Calculated properties

Q: What does r2SCAN with semicore states give for a Ga atom (bonded to 4 O at 1.84 to 1.86 Å) in low-density amorphous structure of InGaZnO4 at 5.53 grams per cubic centimetre (melt-quench model no. 4, without defects) (remark: such values missed their lab check; a learned potential made the glass)?
A: The C_Q (e²qQ/h) of ⁷¹Ga is 8.8 MHz.